Computed values

formula; space group; case; method; remark; result
epsilon-Hf3N2; -; (11-20) surface, film thickness 11.2 Å; rev-vdW-DF2; doubtful: it includes the strain energy of another functional's geometry; surface energy γ 2.82 J m⁻²
NbW3S3Se4Te; Cm; -; DFT (LDA); -; ΔEf -0.73 eV atom⁻¹
Y4MgZnS8; F-43m; -; DFT-r2SCAN; -; reciprocal of the direction-averaged inverse hole effective mass 0.611 m₀
Re2Cr; P-3m1; (0001) surface, 19.7 Å film; DFT-PBEsol; doubtful: it includes the strain energy of another functional's geometry; surface energy γ 2.61 J m⁻²